First-principles data

| Crystal | Symmetry | Theory | Remark | Highest optical phonon frequency at Γ [cm⁻¹] |
|---|---|---|---|---|
| tetragonal ordered Ge2.5Si0.5N4 | I-4 | MACE-MPA-0 (machine-learned potential) | without LO-TO splitting | 831 |
| HgZnSeTe | P3m1 | Stillinger-Weber (force field) | without LO-TO splitting | 306 |